Q: What does HSE06 ΔSCF on r2SCAN geometries give for an O atom (neighbours Ga at 1.83 Å (which has 4 O), Ga at 1.90 Å (3 O), Zn at 2.09 Å (4 O); 2.79 Å from the defect) at interstitial H (charge -1; as H on metal; nearest metals Ga at 1.6 Å, Ga at 2.7 Å, Zn at 3.0 Å, Zn at 3.0 Å and Ga at 3.1 Å) in amorphous gallium zinc oxide with an atomic Ga:Zn ratio of 2:1 (remark: not checked against measurements; a learned potential made the glass; usually not the lowest form at this charge; without the cell's charged background, about 0.2 eV higher per unit of positive charge)?
A: The O 1s core-level shift (CLS) from the mean O binding energy in the pristine film is 0.00 eV.

Task: estimate the RPBE//rev-vdW-DF2 result for Rh(acac)(cod) adsorbed on Rh(211) precovered with 7.9 O per nm² (1.78 nm² cell, acac: acetylacetonate, cod: 1,5-cyclooctadiene) (remark: the same calculation in rev-vdW-DF2 missed its lab check on clean surfaces; the surface itself rearranges; the clean surface was searched harder than the layer; it binds differently on the clean surface).
Answer: change in adsorption energy relative to the clean surface (positive = weaker binding) 0.59 eV

Q: What does harmonic transition-state theory on r2SCAN+rVV10//rev-vdW-DF2 give for the reaction MoO2(acac)2* → MoO2(CH3C(O)CC(CH3)O)(acac)* + H* on Mo(110) precovered with 1.1 acac per nm² (1.75 nm² cell, acac: acetylacetonate) (remark: the same calculation in rev-vdW-DF2 missed its lab check on clean surfaces' barriers; the barrier may be far too high, as the path may not begin at the reactant's lowest pose; the search may have missed a lower arrangement of the layer; may be too fast, as any rise to the separated fragments isn't counted)?
A: The base-10 logarithm of the reaction probability per incident gas molecule at 300 °C, if not blocked by the layer is 0.0.

Task: estimate the r2SCAN+rVV10 result for the ligand transfer Cl* + Ga(CH3)3 → CH3* + GaCl(CH3)2, which hands CH3 to a top Ni atom (originally bonded to 5 Cl) on NiCl2(10-14) (1.44 nm² cell) (remark: not checked against measurements; its electronic state is in doubt; the product has a lower form).
Answer: reaction energy from the separated reactants to the separated products 1.29 eV and desorption energy (E_des) of the gas-phase product 0.86 eV

Task: estimate the DFT-PBEsol result for w-Al0.75Sc0.25N:(Be,O) with Be substituting 2.08% of cations and O substituting 2.08% of anions (stress-free, one quasi-random Al35Sc12BeN47O cell, lowest unconstrained path found for polarization reversal in 48 formula units) (remark: not checked against measurements).
Answer: activation barrier for ferroelectric switching 63.5 meV per formula unit

Q: What does r2SCAN (VASP) give for Se on C's site at the intrinsic stacking fault on (111) in C [Fd-3m] (charge 0, relative to its site in the bulk) (remark: not checked against measurements; a lower structure may be missing)?
A: The site energy at 0.3 Å from the fault center (hexagonal stacking) is -0.717 eV, the site energy at 1.8 Å from the fault center (hexagonal stacking) is -0.419 eV, the E_site at d = 2.3 Å from the fault center (cubic layer) is -0.451 eV, the E_site at d = 3.9 Å from the fault center (cubic layer) is 0.243 eV and the E_site at d = 10.1 Å from the fault center (cubic layer) is 0.002 eV.

Q: What does DFT-r2SCAN give for O_Si at a Lomer edge dislocation in Si [Fd-3m, cubic] (Burgers vector 1/2⟨110⟩, line along ⟨110⟩, glide plane (001), core structure: 5/7 ring, one defect per 15.4 Å of line) (remark: not checked against measurements; the crystal between the cell's cores is strongly sheared)?
A: The ε(0/-1) − E_VBM in the bulk is 0.55 eV.

Q: What does harmonic transition-state theory on rev-vdW-DF2 give for the reaction HCOOH* → HCOO* + H* on Ru(10-15) precovered with 0.6 p-cymene per nm² (1.69 nm² cell, cymene: p-cymene) (remark: this method missed its lab check on clean surfaces' barriers; the search may have missed a lower arrangement of the layer; any barrier to entering the layer is left out)?
A: The base-10 logarithm of the reaction probability per incident gas molecule at 300 °C, if not blocked by the layer is 0.0.

Q: What does r2SCAN ΔSCF give for a Ga atom (with a share of the trapped electrons; neighbours O at 1.98, 1.98 and 2.12 Å; nearest metal Ga at 3.11 Å; 2.49 Å from the defect) at interstitial H (charge -1; as a hydroxyl; nearest metals Zn at 2.5 Å, Ga at 2.5 Å, Zn at 2.6 Å, Ga at 2.7 Å and Zn at 2.8 Å) in amorphous gallium zinc oxide with an atomic Ga:Zn ratio of 1:2 (remark: not checked against measurements; a learned potential made the glass; it may ionize in a larger cell; metals trap two of the electrons, and in HSE06 such forms are almost never as stable as charge +1; without the cell's charged background, about 0.2 eV higher per unit of positive charge)?
A: The Ga 2p core-level shift (CLS) from the mean Ga binding energy in the pristine film is -1.11 eV.

Task: estimate the DFT-r2SCAN result for V at the coincidence interface of Cu(111) with Ta-terminated WC-type TaN(0001) (substituting for Cu 1.1 Å from the interface plane, one solute atom per 0.66 nm², matched at 4:3 surface cells, rotated by 30°, TaN strained by -0.6% and -0.6%) (remark: not checked against measurements; an idealized interface, with no sites tried inside the TaN).
Answer: energy of the segregated solute minus that of the solute on a substitutional site in bulk Cu -0.25 eV

Q: What does DFT-r2SCAN give for O on C's site near the interface of SiO2 on the polar faces of 4H-SiC (4.2 Å into the 4H-SiC from interface 1, the Si face, (0001), of 4H-SiC against SiO2) (remark: one site in one model; the same calculation in HSE06 missed its lab check)?
A: The thermodynamic transition level ε(+2/+1) relative to the 4H-SiC valence band maximum is 1.39 eV and the thermodynamic transition level ε(+1/0) relative to the 4H-SiC valence band maximum is 1.91 eV.

Task: estimate the r2SCAN+rVV10//rev-vdW-DF2 result for the reaction TaBr5* → TaBr4* + Br* on Al-terminated Al3Ta(110) precovered with 17.2 H per nm² (1.4 nm² cell) (remark: the same calculation in rev-vdW-DF2 missed its lab check on clean surfaces' barriers; the surface itself rearranges; the layer rearranges into a higher form than its reference, and a lower one may exist; it may split as it lands; the saddle has no imaginary mode on a rigid slab; the search may have missed a lower arrangement of the layer; may include a further rebuilding of the surface; the saddle is mainly another motion than the bond's breaking).
Answer: activation energy from the adsorbed reactant 0.16 eV

Task: estimate the DFT-r2SCAN result for B trapped at a vacancy in Au [Fm-3m] (B next to 5 Au) (remark: rough, from a coarse k-mesh).
Answer: trace of the relaxation volume tensor 2.1 Å3

Task: estimate the HSE06 ΔSCF on r2SCAN+rVV10 geometries result for a surface Zn atom (bonded to 4 O; 1.3 Å below the adsorbate-free surface's top heavy atom; one of 3 alike) beside reacted AlMe3 (split into C2H6Al (on O) and CH3 (on Zn)) on hydroxylated wurtzite ZnO(0001) (5.6 bridging OH/nm²) (coverage 0.92 per nm²) (remark: its lab check passed, but had no case like this; the slab has an unscreened polarization field; the slab's own field lowers the top's lines by roughly 0.2 eV against the substrate's; other products may be lower).
Answer: binding energy offset of the zinc 2p3/2 photoemission peak from the substrate's own peak 0.37 eV

Q: What does ωB97M-V//ωB97X-D3(BJ) give for gaseous NiClI?
A: The ground-state spin multiplicity is 3.

Q: What does HSE06 ΔSCF on r2SCAN geometries give for Zn_Ga-v_As in CuAu-type InGaAs2 (In and Ga in alternate (001) planes (the real alloy is mostly random), charge +2, atom: Zn with 3 As at 2.39 to 2.40 Å, part of the defect) (remark: such values missed their lab check, which had only other elements; one k-point can split like atoms by about 0.3 eV)?
A: The Zn 2p BE shift referenced to the zinc-on-gallium defect with charge -1 is 1.13 eV.

Task: estimate the r2SCAN+rVV10//rev-vdW-DF2 result for the reaction SiH3CH3* → CH3* + SiH3* on Si-terminated Mo3Si(110) precovered with 17.7 F per nm² (1.35 nm² cell) (remark: the same calculation in rev-vdW-DF2 missed its lab check on clean surfaces' barriers; the surface itself rearranges; the layer rearranges into a higher form than its reference, and a lower one may exist; only an estimate, as no saddle converged; it binds differently on the clean surface).
Answer: change in transition-state energy from the clean surface, with both energies relative to the gas 5.13 eV

Task: estimate the r2SCAN+rVV10 result for the band of the N-H stretch of hydrogen-bonded NH2 bonded to Si (the higher in wavenumber of 2 such; one mode per cell) at the reacting site before the step N-Hf(NH2)(NMe2)2* + NH3 → N-Hf(NH2)2(NMe2)* + HNMe2 (earlier: Hf(NMe2)4 binds at N-H and loses NMe2 as HNMe2, then NH3 replaces the grafted group's NMe2 with NH2, releasing HNMe2) on β-Si3N4(0001) covered with NH2 (6.0 nm⁻²) and NH (6.0 nm⁻²) (1.5 nm² cell).
Answer: average length of the stretching bonds 1.011 angstrom, interatomic force constant along the bond axis, from the Cartesian Hessian 41.5 eV/Å² and hydrogen-bonded H···N separation 2.16 angstrom

Task: estimate the DFT-PBEsol result for Mo diffusion along the coincidence interface of Rh(111) with O-terminated α-quartz SiO2(0001) (matched at 13:4 surface cells, rotated by 13.9°, SiO2 strained by -1.5% and -1.5%) (remark: the same calculation in r2SCAN missed its lab check; an idealized interface).
Answer: Em of the substitutional Mo–Rh vacancy pair along [-101] 3.16 eV and Em of the substitutional Mo–Rh vacancy pair along [1-21] 3.16 eV

Q: What does r2SCAN+rVV10 give for the (100) surface of polar orthorhombic (Pmn21) HfO2 (with water at a chemical potential of -1.0 eV from a free molecule's energy at 0 K, lowest termination found) (remark: not checked against measurements)?
A: The H2O coverage is 7.7 H2O per nm².

Q: What does PW6B95-D3(BJ)//ωB97X-D3(BJ) give for the gas-phase abstraction Ni(tmeda)Cl2 + O → Ni(CH3N(CH3)CH2CHN(CH3)CH3)Cl2 + OH (tmeda: tetramethylethylenediamine) (remark: the same calculation in ωB97M-V missed its lab check on transition metals' reaction enthalpies; spin-contaminated)?
A: The ΔrH(298 K) is -76.8 kJ mol⁻¹.

Q: What does DFT-r2SCAN give for a substitutional fluorine impurity (F_O) in an amorphous oxide of In and Zn in the atomic ratio 1:1 (at an O site originally bonded to Zn at 1.95 Å, In at 2.07 Å, Zn at 2.08 Å, In at 2.14 Å) (remark: a learned potential made the glass; not checked against measurements; one site in one model)?
A: The Fermi level, counted upwards from the conduction band minimum, at which the ion takes two electrons and parts into a neutral O vacancy and a distant ion (charge +1) is 0.80 eV.

Q: What does RPBE give for B interstitial at the NiAl(110)/wurtzite AlN(000-1) CSL interface with N-terminated AlN (one solute atom per 0.93 nm², matched at 8:11 surface cells, rotated by 12.4°, AlN strained by 3.7% and -2.7%) (remark: the same calculation in r2SCAN missed its lab check; an idealized interface, with no sites tried inside the AlN; the fracture surfaces are metastable; the conductor would break within itself first; includes a transfer of charge that parted faces wouldn't have)?
A: The Rice-Wang embrittlement energy per solute atom, signed negative for embrittlers and positive for cohesion enhancers, solute ending up on the AlN fracture surface is -3.69 eV.

Task: estimate the DD-PBE0 on HSE06 geometries result for a Cr_Ti center in tetragonal SrTiO3 (charge +1, spin 1/2, about C1 symmetry, nucleus: Cr with 6 O at 1.75 to 2.11 Å, part of the defect and with the most spin) (remark: some of the distortion may be the host's own).
Answer: integrated spin magnetization in the atom's Voronoi volume 1.005 electrons